{"formula": "amorphous SiO2 with a surface OH density of 4.1 nm⁻²", "case": "band of the O-H stretch of hydrogen-bonded OH bonded to Si (the 2nd highest in wavenumber of 3 such; one mode per cell) at the reacting site before the step O-H* + (O)2Hf(NEtMe)2* → (O)3Hf(NEtMe)* + HNEtMe (earlier: Hf(NEtMe)4 binds at O-H and loses NEtMe as HNEtMe, then the grafted group loses NEtMe as HNEtMe to another O-H), in-plane cell area of 1.5 nm²", "xc": "r²SCAN+rVV10", "remark": "not checked against measurements; one small patch, and a learned potential made the glass", "infrared intensity (per cell, field normal to the surface) [km/mol]": 20}
{"formula": "CH2CHCH2 adlayer on Al-terminated Ni2Al3(10-11)", "case": "in-plane cell area 1.21 nm²", "xc": "rev-vdW-DF2", "remark": "not checked against measurements; a forced packing, past saturation", "mean formation energy per adsorbate (8.3 per nm², against CH4(g) and H2(g)) [eV]": 3.32}
{"formula": "Br-terminated Si(100)-(2×1) (one Br per dimer atom)", "case": "one impact of a neutral 50 eV Ar atom, at 75° polar incidence onto a 0 K slab, trajectory passing 1.18 Å from Br 2.1 Å over the top and 0.66 Å from Br 2.1 Å over the top, depths measured from the host's highest atom, positive downward, negative above", "xc": "r²SCAN molecular dynamics", "remark": "one trajectory, not a mean", "distance from the projectile to its nearest atom (at 164.8 fs) [Å]": 4.13}
{"formula": "Pt2Al3", "sg": "P-3m1", "case": "O at a vacancy of Pt near Pt on Al's site, replacing one 1a Al atom", "xc": "PBEsol + defect scattering theory", "remark": "not checked against measurements", "residual resistivity in the dilute limit (averaged over directions) [μΩ cm per at.%]": 47.2}
{"formula": "(0001) surface of α-Al2O3, hydroxylated with 15.3 bridging OH per nm²", "case": "reaction O-Ti(OiPr)3* + H2O → O-Ti(OH)(OiPr)2* + iPrOH (co-reactant's ligand exchange; following O-H* + Ti(OiPr)4 → O-Ti(OiPr)3* + iPrOH; the grafted Ti is bonded to one O and two OH of the surface), in-plane supercell area of 1.37 nm²", "xc": "rev-vdW-DF2//r²SCAN+rVV10", "remark": "r2SCAN+rVV10 missed its lab check on barriers", "activation barrier (from the adsorbed state) [eV]": 1.08, "transition-state energy (relative to the separated reactants) [eV]": 0.34, "reverse barrier (from the adsorbed products) [eV]": 0.67, "overall barrier (largest rise from any state to a later one, desorption included) [eV]": 1.08}
{"formula": "Ni_i in amorphous La2Si2O7", "case": "q = 0, average of the lowest-energy sites of the cells", "xc": "HSE06 on r²SCAN geometries", "remark": "not checked against measurements; a learned potential made the glass", "solution energy (against a free Ni atom) [eV]": -1.83}
{"formula": "gas-phase oxygen transfer Mo(EtCp)2 + N2O → MoO(EtCp)2 + N2", "xc": "transition-state theory with Eckart tunneling on PBE0-D3(BJ)//ωB97X-D3(BJ)", "remark": "the same calculation in ωB97M-V missed its lab check on rates; in ωB97M-V at 300 °C it's limited by collisions, so only an upper bound; needs a change of spin, so may be far slower; another path, which needs no crossing of spins, may set the rate; overstated, as the saddle lies below the reactants; a far lower saddle may exist", "log10 of the rate constant in cm³ molecule⁻¹ s⁻¹ (100 °C, singlet path, high-pressure limit)": -9.5, "log10 of the rate constant in cm³ molecule⁻¹ s⁻¹ (200 °C, singlet path, high-pressure limit)": -9.6, "log10 of the rate constant in cm³ molecule⁻¹ s⁻¹ (300 °C, singlet path, high-pressure limit)": -10.1, "log10 of the rate constant in cm³ molecule⁻¹ s⁻¹ (400 °C, singlet path, high-pressure limit)": -10.7}
{"formula": "hydrogen-passivated Si0.5Ge0.5(100)-2×1 surface with a single H bonded to every dimer atom", "case": "etch step (*Ge)(*Si)Si(OH)2 + H2O(g) + H2O(g) → (*Ge)Si(OH)3 + *SiH + H2O(g) (H2O breaking the Si-Si back bond, with a second H2O as the proton's relay; once the site has reacted with 1 H2O), the Si atom with initial neighbours O 1.64 Å, O 1.65 Å, Si 2.36 Å, Ge 2.41 Å, cleaving its 2.36 Å bond, 1.22 nm² slab cell", "xc": "r²SCAN+rVV10", "remark": "not checked against measurements; one random arrangement of the alloy", "co-adsorption energy of both molecules before reaction (negative if bound) [eV]": -1.06, "reaction energy (from the separated reactants to the separated products, at the best site found) [eV]": -0.96}
{"formula": "surface-hydroxylated m-HfO2(001) (7.6 OH_br/nm²)", "case": "surface Hf atom (bonded to 6 O, and to Cl of the adsorbate; 1.1 Å below the adsorbate-free surface's top heavy atom; one of 2 alike) beside intact adsorbed HfCl4, at a coverage of 0.95/nm²", "xc": "r²SCAN ΔSCF on r²SCAN+rVV10 geometries", "remark": "its lab check passed, but had no case like this; partly dissociated, with a bond stretched by over 18%; less sure for a transition metal in a compound", "core-level Hf 4f7/2 binding-energy shift (relative to the substrate's own line) [eV]": -0.05, "initial-state part of the Hf 4f7/2 shift (relative to the substrate's own line) [eV]": -0.17, "final-state (screening) part of the Hf 4f7/2 shift (relative to the substrate's own line) [eV]": 0.12}
{"formula": "Al(N(CH3)2)3F* → Al(N(CH3)2)3* + F* on the Al/Ru-terminated RuAl(110) surface", "xc": "RPBE//rev-vdW-DF2", "remark": "a much lower path may exist", "activation barrier from the adsorbed reactant [eV]": 0.92}
{"formula": "bond-cleaving attack of water, assisted by H3PO4, on the Si–O bond of the SiON cluster model SiF3-OSi(NH2)3 in the aqueous phase", "case": "plus 3 explicit H2O, etchant conc. 1 M, proceeding associatively on a path other than the lowest found", "xc": "ωB97M-V/C-PCM//B3LYP-D4", "remark": "this method missed its lab check; rough, as a constrained structure stands in for a saddle", "Gibbs energy barrier at 25 °C (largest rise from the reactants or any minimum reached first) [kJ/mol]": 51.6}
{"formula": "ordered ZnSe0.25S0.75", "sg": "P-43m", "case": "interstitial molybdenum atom, chemically ordered alloy", "xc": "r²SCAN with HSE06 band edges", "remark": "a lower state may be missing; such peaks were too low in GaN", "emission peak if radiative (hole capture at charge +1) [eV]": 1.27}